| Crystal | Symmetry | Case | Method | Result |
|---|---|---|---|---|
| diindium tritelluride | P-3m1 | - | LDA | N(E) within ~0.4 eV of E<sub>F</sub> 0.505 states/eV per atom |
| Rb2KAg3Sb2 | R-3m | neutral K-on-Rb antisite, 32-atom cell | HSE06 | calculated maximum gap around the Fermi energy 1.840 eV; calculated occupied-unoccupied gap 1.840 eV |